When TaNi<sub>2</sub>Al<sub>3</sub>(110) (space group P4/mmm) (4.0 Å thin film) is calculated with HSE06 hybrid DFT (remark: doubtful), the electronic DOS in a window of about ±0.2 eV centered on the Fermi energy is 0.360 states/eV per atom. We ran DFT-LDA on a thin (100)-oriented layer of In<sub>2</sub>Te (t ≈ 9 Å, outermost In atoms replaced with Tl) and found that its electronic DOS in a window of about ±0.2 eV centered on the Fermi energy is 0.429 states/eV per atom.